Computed values

formula & space group & functional & calculated density [g/cm3] & decomposition energy (negative if stable) [meV atom⁻¹] & atomization energy per atom [eV/atom] \\
\hline
orthorhombic lithium magnesium fluoride Li$_{2}$MgF$_{4}$ & No. 55 & DFT-r2SCAN & 2.79 & 32 & 4.62 \\